DFT results

Q: What does DFT-PBEsol give for a (110) slab of HfTiO4 in Pmc2_1, no. 26 (film thickness 7.1 Å)?
A: The ionization potential (IP) is 7.6 eV.